C2 Hf1 Ta1 [R-3m, rhombohedral], interstitial sulfur atom (S_{i}) by r²SCAN → change in the cell's net magnetic moment due to a single sulfur interstitial 0.00 μ_B
C1 Hf5 N4 [R-3m, rhombohedral], interstitial sulfur atom (S_{i}) by r²SCAN → change in the cell's net magnetic moment due to a single sulfur interstitial 0.00 μ_B
HfZr5C6 [C2/m], interstitial S by r²SCAN → change in the cell's net magnetic moment due to a single sulfur interstitial 0.00 μ_B
Au3 Ca1 Ga3 [P2_1/m, monoclinic], interstitial sulfur atom (S_{i}) by r²SCAN → change in the cell's net magnetic moment due to a single sulfur interstitial 0.00 μ_B